Simulation summary

α-cristobalite SiO2(101) with 4.9 single silanols per nm², O atom (in a molecule with no bond to the surface; bonded to C and Si; accepting an H bond from O; one of 2 alike) of intact adsorbed SiMe2(OMe)2, coverage 0.61 per nm² by HSE06 ΔSCF on r2SCAN+rVV10 geometries (remark: not checked against measurements) → core-level O 1s binding-energy shift (relative to O bonded to C and Si in gaseous SiMe2(OMe)2) 0.46 eV
nitrided SiO2 on the polar faces of 4H-SiC, O atom (bonded to 2 Si at 1.62 to 1.68 Å with an angle of 118°; 3.1 Å from the defect's centre; 4.0 Å into the amorphous SiO2 from the interface at the Si face (0001) of 4H-SiC) at interstitial H (charge +1; 1.4 Å into the amorphous SiO2 from the interface at the Si face (0001) of 4H-SiC) in a stack by HSE06 ΔSCF (remark: atoms' shifts narrowly missed their lab check; one small model of the interface) → O 1s core-level shift with respect to the mean binding energy in the interior of a-SiO₂ without the defect 0.79 eV